Simulation summary

* Ca5Ag2Sn5 intermetallic (space group C2/m, monoclinic): r²SCAN field gradient Vzz (Ag) -2.38 ×10²¹ V/m², field gradient's asymmetry (Ag) 0.95
* ScSnMoO6 (space group P42nm): r2SCAN+U field gradient Vzz (Mo) 7.96 ×10²¹ V/m², field gradient's asymmetry (Mo) 0.77, quadrupole coupling size (Mo) 4.23 MHz, highest NQR line (Mo) 1.16 MHz